DFT results

r²SCAN run on Y5As4Se (Immm) finished: electrons per atom (filled shells, Y 4d) = 2.0, electrons per atom (filled shells, As 4s) = 1.5, band centre from the Fermi level (filled shells, As 4s) = -11.07 eV, electrons per atom (filled shells, As 4p) = 4.0, band centre from the Fermi level (filled shells, As 4p) = -2.98 eV, electrons per atom (filled shells, Se 4p) = 4.7